First-principles data

compound, functional, remark, "Eth (thermochemical, 0 K) [eV]"
TaF4(C2H4)⁺ formation from gas-phase TaF5(C2H4) (e⁻ + TaF5(C2H4) → TaF4(C2H4)⁺ + F + 2e⁻), B2GP-PLYP-D3(BJ)//ωB97X-D3(BJ), not checked against measurements, 12.96
appearance of Cl⁺ from gaseous OsOCl under electron impact (co-products: OsO + 2 e⁻), r2SCAN-D4//ωB97X-D3(BJ), not checked against measurements; a ground state's spin is unsure; lacks the spin-orbit correction, 17.53
the gas-phase dissociative ionization e⁻ + SnH3(SMe) → SnH3 + SMe⁺ + 2 e⁻, PBE0-D3(BJ)//ωB97X-D3(BJ), not checked against measurements, 11.96
the gas-phase dissociative ionization e⁻ + InH2(OH2) → InH(OH2)⁺ + H + 2 e⁻, CCSD(T)//ωB97X-D3(BJ), not checked against measurements, 8.71
the gas-phase dissociative ionization e⁻ + Ru(CO)4(SMe2) → Ru(CO)4 + Me2S⁺ + 2 e⁻, r2SCAN-D4//ωB97X-D3(BJ), not checked against measurements, 9.56
gas-phase dissociative electron attachment e⁻ + GeMe(vinyl) → Ge(vinyl) + CH3⁻, r2SCAN-D4//ωB97X-D3(BJ), not checked against measurements, 2.68
the gas-phase dissociative electron attachment e⁻ + RuI → Ru + I⁻, CCSD(T)//ωB97X-D3(BJ), not checked against measurements; an atom's spin-orbit lowering may be too small, -0.38
gas-phase dissociative electron attachment e⁻ + Ga(NMe2)2 → Ga(NMe2) + NMe2⁻, PBE0-D3(BJ)//ωB97X-D3(BJ), not checked against measurements, 0.60